{"formula": "Sr2HfBiO6", "sg": "P21/c", "xc": "PBEsol", "shear modulus (VRH average) [GPa]": 68.06, "E_VRH [GPa]": 174.8, "Hill-averaged Poisson ratio": 0.284, "longitudinal acoustic velocity (polycrystalline average) [km s⁻¹]": 5.460, "vt (polycrystal) [km s⁻¹]": 2.996, "elastic-constant Debye temperature TD [K]": 408.5}
{"formula": "ZrMnFeP₂", "sg": "#119", "case": "Ti replacing Zr, on 1 of 5 sublattice sites", "xc": "PBEsol", "mean density of states in a window of roughly ±0.4 eV centred on EF [states/eV per atom]": 0.689}
{"formula": "K₂Mo₃As₃", "sg": "#187", "case": "neutral H at an interstitial site, 32-atom supercell, elemental reference states", "xc": "GAM", "remark": "doubtful: it includes the strain energy of another functional's geometry", "defect formation enthalpy ΔHf [eV]": -0.6}
{"formula": "RhCu₂In", "sg": "#119", "xc": "MACE-MPA-0 (machine-learned potential)", "C44 [GPa]": 62.17, "Hill-averaged Poisson ratio": 0.355, "longitudinal acoustic velocity (polycrystalline average) [km s⁻¹]": 4.320, "vt (polycrystal) [km s⁻¹]": 2.047, "elastic-constant Debye temperature TD [K]": 279.3}
{"formula": "NiAl₅", "sg": "#164", "xc": "PBEsol", "bulk elastic modulus [GPa]": 98}
{"formula": "WTi₂SiC₄", "sg": "#6", "xc": "HSE06", "mean atomic volume [A^3/atom]": 12}
{"formula": "Zr₂GaN(112̄0) slab", "sg": "#160", "case": "4.8-Å-thick slab", "xc": "HSE06", "vacuum work function [eV]": 3.3}
{"formula": "ZrNiGe(100) slab", "sg": "#62", "case": "6.5-Å-thick slab", "xc": "SevenNet-l3i5 (machine-learned potential)", "γ_surf [J/m²]": 1.7}
{"formula": "ScPdSi", "sg": "#157", "case": "neutral native Sc interstitial, 27-atom supercell", "xc": "HSE12s", "mean density of states in a window of roughly ±0.4 eV centred on EF [states/eV per atom]": 0.317}
{"formula": "Ni₂Ge₃O₈(110) slab", "sg": "#12", "case": "4.9-Å-thick slab", "xc": "HSE06", "E_vac − E_VBM [eV]": 7.6}
{"formula": "Si6CSn4Ge", "sg": "P1", "case": "As substituting for Sn (site 2 of 4), 1 in 12", "xc": "r2SCAN+D3(BJ)-ATM", "mean density of states in a window of roughly ±0.4 eV centred on EF [states/eV per atom]": 0.132}
{"formula": "TlSe-type KInS₂(101) slab", "sg": "#140", "case": "12.6-Å-thick slab", "xc": "PBEsol", "CBM depth below vacuum [eV]": 2.5}
{"formula": "BaPt₂Zn₂(100) slab", "sg": "#139", "case": "4.3-Å-thick slab", "xc": "HSE12s", "computed electronic band gap [eV]": 0.0}
{"formula": "stannite-type CZTS", "case": "Co replacing Cu, on 1 of 8 sublattice sites", "xc": "PBEsol", "substitution energy E_sub [eV]": 0.8}
{"formula": "SrTe₂(100) slab", "sg": "#140", "case": "10.4-Å-thick slab", "xc": "PET-MAD-S 1.6 (machine-learned potential)", "γ_surf [J/m²]": 0.5}
{"formula": "Rh₃NiB₂(100) slab", "sg": "#12", "case": "5.5-Å-thick slab", "xc": "N12", "remark": "doubtful: it includes the strain energy of another functional's geometry", "γ_surf [J/m²]": 2.4}
{"formula": "LaAlGeO5", "sg": "C2/c", "case": "H substituting for O (3-fold site), 1 in 20", "xc": "PBEsol", "substitution energy E_sub [eV]": 5.8}
{"formula": "BaLaAgS₃", "sg": "#63", "case": "Sb replacing S (5-fold site), on 1 of 18 sublattice sites", "xc": "PBEsol", "substitution energy E_sub [eV]": 2.9}
{"formula": "Ti₄Au₄AlIn₃", "sg": "#44", "xc": "PBEsol", "bulk elastic modulus [GPa]": 132}
{"formula": "ScHfIr₂", "sg": "#123", "case": "Fe replacing Ir, on 1 of 16 sublattice sites", "xc": "r2SCAN+rVV10", "mean density of states in a window of roughly ±0.4 eV centred on EF [states/eV per atom]": 0.430}
{"formula": "HgZnSSe", "sg": "Cm", "xc": "r2SCAN", "mean atomic volume [A^3/atom]": 24}
{"formula": "NbW₂MoS₈", "sg": "#44", "case": "Sb replacing W, on 1 of 4 sublattice sites", "xc": "r2SCAN+D3(BJ)", "substitution energy E_sub [eV]": 5.1}
{"formula": "Fe₅Pt₄Pd(110) slab", "sg": "#10", "case": "9.2-Å-thick slab", "xc": "HSE12s", "remark": "doubtful: it includes the strain energy of another functional's geometry", "γ_surf [J/m²]": 1.7}
{"formula": "Pb2SeO4F2", "sg": "C2/c", "case": "(001) surface, 8.3 Å film", "xc": "TM", "E_vac − E_VBM [eV]": 6.3}